DFT results

At the r2SCAN+rVV10 level, SnS in P212121 shows a mean Bader charge (Sn) of 1.02 e and a mean Bader charge (S) of -1.02 e.
At the DFT-r2SCAN level, P5TeY6 in No. 12 shows a mean Bader charge (Y) of 1.83 e, a mean Bader charge (P) of -1.92 e and a mean Bader charge (Te) of -1.38 e.
According to DFT-r2SCAN, CoNiP in No. 216 has a mean Bader charge (Co) of 0.27 e, a mean Bader charge (Ni) of 0.15 e and a mean Bader charge (P) of -0.42 e.
At the DFT-r2SCAN level, H7Rh2Sr in No. 65 shows a mean Bader charge (Sr) of 1.55 e, a mean Bader charge (Rh) of 0.14 e and a mean Bader charge (H) of -0.26 e.
According to r2SCAN+rVV10, K2NaInI6 in R3 has a mean Bader charge (K) of 0.85 e, a mean Bader charge (Na) of 0.86 e, a mean Bader charge (In) of 1.26 e and a mean Bader charge (I) of -0.64 e.
At the DFT-r2SCAN level, Al2CaO4 in No. 11 shows a mean Bader charge (Ca) of 1.59 e, a mean Bader charge (Al) of 2.58 e and a mean Bader charge (O) of -1.69 e.
At the DFT-r2SCAN level, Ca2Pt in No. 225 shows a mean Bader charge (Ca) of 1.27 e and a mean Bader charge (Pt) of -2.55 e.
According to r2SCAN+rVV10, P2SbSn4 in No. 166 has a mean Bader charge (Sn) of 0.59 e, a mean Bader charge (Sb) of -0.52 e and a mean Bader charge (P) of -0.92 e.
At the r2SCAN+rVV10 level, CrCsGeTe3 in No. 11 shows a mean Bader charge (Cs) of 0.77 e, a mean Bader charge (Cr) of 1.05 e, a mean Bader charge (Ge) of 0.30 e and a mean Bader charge (Te) of -0.70 e.
According to r2SCAN+rVV10, Au2Ba6I3Tl in No. 12 has a mean Bader charge (Ba) of 1.25 e, a mean Bader charge (Au) of -1.60 e, a mean Bader charge (Tl) of -1.66 e and a mean Bader charge (I) of -0.87 e.
At the r2SCAN+rVV10 level, HI2Y in No. 160 shows a mean Bader charge (Y) of 1.92 e, a mean Bader charge (H) of -0.66 e and a mean Bader charge (I) of -0.63 e.
According to DFT-r2SCAN, Pt2CuGa3 in R-3c has a mean Bader charge (Pt) of -1.00 e, a mean Bader charge (Cu) of -0.03 e and a mean Bader charge (Ga) of 0.68 e.
At the r2SCAN+rVV10 level, C11H8Br2N4 in Cc shows a mean Bader charge (C) of 0.36 e, a mean Bader charge (H) of 0.18 e, a mean Bader charge (N) of -1.30 e and a mean Bader charge (Br) of -0.10 e.
According to r2SCAN+U, F11NaTiZr2 in No. 12 has a mean Bader charge (Na) of 0.92 e, a mean Bader charge (Zr) of 2.89 e, a mean Bader charge (Ti) of 1.75 e and a mean Bader charge (F) of -0.77 e.
According to DFT-r2SCAN, HfIrPt in No. 63 has a mean Bader charge (Hf) of 1.95 e, a mean Bader charge (Ir) of -0.75 e and a mean Bader charge (Pt) of -1.21 e.
According to r2SCAN+rVV10, C15H16BrNO4 in P21 has a mean Bader charge (C) of 0.33 e, a mean Bader charge (H) of 0.09 e, a mean Bader charge (O) of -1.24 e, a mean Bader charge (N) of -1.33 e and a mean Bader charge (Br) of -0.06 e.
According to DFT-r2SCAN, GeNa4P4Yb2 in No. 9 has a mean Bader charge (Na) of 0.81 e, a mean Bader charge (Yb) of 1.43 e, a mean Bader charge (Ge) of 0.53 e and a mean Bader charge (P) of -1.66 e.
According to r2SCAN+U+rVV10, Cl7Cu2Rb3 in No. 68 has a mean Bader charge (Rb) of 0.87 e, a mean Bader charge (Cu) of 0.99 e and a mean Bader charge (Cl) of -0.66 e.
At the DFT-r2SCAN level, AlGa2Sc2 in No. 127 shows a mean Bader charge (Sc) of 1.48 e, a mean Bader charge (Ga) of -1.75 e and a mean Bader charge (Al) of 0.54 e.
At the DFT-r2SCAN level, ordered Hf0.5Zr0.5O2 in No. 88 shows a mean Bader charge (Hf) of 2.74 e, a mean Bader charge (Zr) of 2.70 e and a mean Bader charge (O) of -1.36 e.
At the DFT-r2SCAN level, NbSiTi2 in No. 63 shows a mean Bader charge (Ti) of 0.94 e, a mean Bader charge (Nb) of 0.08 e and a mean Bader charge (Si) of -1.96 e.
At the DFT-r2SCAN level, GeNbRu in No. 189 shows a mean Bader charge (Nb) of 1.23 e, a mean Bader charge (Ru) of -0.66 e and a mean Bader charge (Ge) of -0.57 e.
According to DFT-r2SCAN, CoScSi2 in No. 63 has a mean Bader charge (Sc) of 1.53 e, a mean Bader charge (Co) of -0.94 e and a mean Bader charge (Si) of -0.29 e.
According to DFT-r2SCAN, double perovskite HoO6Sr2Ta has a mean Bader charge (Sr) of 1.62 e, a mean Bader charge (Ho) of 2.17 e, a mean Bader charge (Ta) of 3.01 e and a mean Bader charge (O) of -1.40 e.